* HfC (space group P63mc), -1.5% biaxial strain in the (0001) plane: DFT-r2SCAN (remark: doubtful) static permittivity 18
* tetragonal LaCuOSe (space group P4/nmm), (110) in-plane biaxial strain of -1.5%, no out-of-plane cell relaxation: DFT-PBEsol static permittivity 19
* WZ AlAs, +2% isotropic strain within the (0001) plane: DFT-PBE (remark: doubtful) static permittivity 12 [measured: unstrained AlAs (zincblende, F-43m): static permittivity = 10.1 (298 K)]
* trigonal PbSiC$_2$ (space group P3m1): DFT-PBEsol (remark: doubtful) static permittivity 15
* trigonal Ca$_2$AsCl (space group P3m1): DFT-PBEsol static permittivity 10
* t-HfO$_2$: DFT-PBEsol static permittivity 61 [measured: HfO2 (phase not stated): static permittivity = 25 (bulk value)]
* tetragonal HfSi$_5$N$_8$ (space group I$\bar{4}$): DFT-PBE static permittivity 12
* tetragonal ordered Sn$_{0.5}$Ge$_{0.5}$C$_7$ (space group P$\bar{4}$m2), +1% isotropic strain within the (001) plane: DFT-PBE static permittivity 8
* Sc2GaN3 (space group Immm), at 10 GPa: DFT-PBE static permittivity 55
* rock-salt NaCl (space group Fm-3m): DFT-PBEsol static permittivity 6 [measured: static permittivity = 5.9 (halite, 100 Hz to 10 MHz)]
* monoclinic ScTaO$_4$ (space group Pc), under an applied pressure of 3 GPa: DFT-PBEsol static permittivity 21
* antifluorite K$_2$Se (space group Fm$\bar{3}$m): DFT-PBE static permittivity 6
* MgZnO2 (space group P-4m2), at 4 GPa: DFT-PBEsol static permittivity 7
* cubic VCoSi (space group F$\bar{4}$3m): DFT-PBEsol (remark: doubtful) static permittivity 42
* α-Sr3P2O8 (space group R-3m), -0.8% biaxial strain in the (0001) plane: DFT (LDA) static permittivity 17
* trigonal ordered Mg$_{0.5}$Cd$_{0.5}$Se (space group P3m1): DFT-PBEsol (remark: doubtful) static permittivity 9
* cubic Cs$_3$AlF$_6$ (space group Fm$\bar{3}$m), +0.5% uniaxial deformation along [110]: DFT-PBEsol static permittivity 12
* monoclinic ordered Sn$_{0.25}$Ge$_{0.75}$O$_2$ (space group P2), -1% uniaxial deformation along [001]: DFT-PBEsol static permittivity 15
* tetragonal ordered Cd$_{0.2}$Mg$_{0.8}$O (space group I$\bar{4}$m2), -0.8% isotropic strain within the (001) plane: DFT-PBEsol static permittivity 7
* CdZnSSe (space group P3m1): DFT-PBE (remark: doubtful) static permittivity 10
* rhombohedral ordered AlP$_{0.5}$As$_{0.5}$ (space group R3m), +0.5% uniaxial deformation along [0001]: DFT-PBEsol static permittivity 11
* SnSSe (space group P2/m), +3% uniaxial strain along [001]: PBE+D3(BJ) (remark: doubtful) static permittivity 20
* anatase-type SnO2 (space group I41/amd): DFT-PBE static permittivity 10 [measured: SnO2 (P42/mnm): static permittivity = 9 (ceramic)]
* trigonal ordered In$_{0.5}$Al$_{0.5}$P (space group P3m1), -0.5% isotropic strain within the (0001) plane: DFT-PBE static permittivity 12